HfZrTi<sub>2</sub>O<sub>8</sub> in Pm, No. 6, -1% strain applied along the [001] axis; DFT-PBE; maximum distance from Hf to its first-shell neighbors: 2.134 Å; mean ε<sub>trans</sub>: 0.518 %
Hf<sub>3</sub>ZrN<sub>4</sub> in Imm2, No. 44; DFT-r2SCAN; maximum distance from Hf to its first-shell neighbors: 2.271 Å
HfZr<sub>2</sub>Ni<sub>3</sub>Al<sub>3</sub> in Amm2, No. 38; DFT-PBE; maximum distance from Hf to its first-shell neighbors: 3.017 Å
HZO (HfZrO<sub>4</sub>) in Pmmn, No. 59, under biaxial strain of -0.8% in the (001) plane; DFT (LDA); maximum distance from Hf to its first-shell neighbors: 2.302 Å; (001) out-of-plane strain: 0.373 %
HfTa2Nb2C5 in Imm2, +2% biaxial strain in the (001) plane; DFT-PBE; maximum distance from Hf to its first-shell neighbors: 2.299 Å; (001) out-of-plane strain: -1.105 %
PbHf<sub>3</sub>Se<sub>8</sub> in Cmmm, No. 65, +0.75% strain applied along the [010] axis; DFT-PBEsol; maximum distance from Hf to its first-shell neighbors: 2.746 Å; mean ε<sub>trans</sub>: -0.143 %
HfWO<sub>5</sub> in Pmn2<sub>1</sub>, No. 31; DFT-PBEsol; maximum distance from Hf to its first-shell neighbors: 2.111 Å
HfGeSi4N8 in Pm, +0.75% uniaxial strain along [010]; DFT-PBEsol; maximum distance from Hf to its first-shell neighbors: 2.035 Å; mean ε<sub>trans</sub>: -0.157 %